First-principles data

Calculations on trigonal Al3As6Ga2In [P3m1] (+3% biaxial strain in the (0001) plane) with hybrid DFT (HSE06) yield an out-of-plane strain ε_⊥ for the (0001) orientation of -1.192 %.
In the lab, CdTe (F-43m) shows a band gap of 1.5 eV (sphalerite, at Γ). Calculations on zincblende CdTe [F-43m] with DFT (r2SCAN) yield a calculated band-gap energy of 1.16 eV.